DFT results

| compound | case | functional | remark | log10 k_ads→TS (k in s⁻¹) at 800 °C | log10 k_ads→TS (k in s⁻¹) at 1000 °C |
|---|---|---|---|---|---|
| stepped silicon (001)-(2×1) surface, nonrebonded SB edge structure, all other surface sites capped by H | reaction Si2H6(g) → SiH3* + SiH3* (dissociative adsorption) at two neighbouring atoms of a step's edge (bare Si and bare Si), cell cross-section 4.73 nm² parallel to the surface | transition-state theory on rev-vdW-DF2//r2SCAN+rVV10 | r2SCAN+rVV10 missed its lab check on barriers; a spin crossing wasn't calculated; its electronic state is in doubt | 9.5 | 9.9 |